We ran r²SCAN on diffusion of interstitial Br in cubic Mo$_3$Si (trimolybdenum silicide) (space group Pm$\bar{3}$n) (at the top of the highest barrier on the 3D diffusion pathway, 3 Mo and 2 Si neighboring Br) and found that its Bader charge of Br is -0.83 e and its Bader volume of Br is 15.4 Å³.